Calculated properties

Task: estimate the DFT (r2SCAN) result for orthorhombic GaSc4S3 (Cmmm, orthorhombic).
Answer: shear modulus G 57 GPa and Young's modulus E 141 GPa

Task: estimate the DFT (r2SCAN) result for hexagonal Sn3Ca2O8 (P63mc, hexagonal).
Answer: shear modulus G 38 GPa and Young's modulus E 103 GPa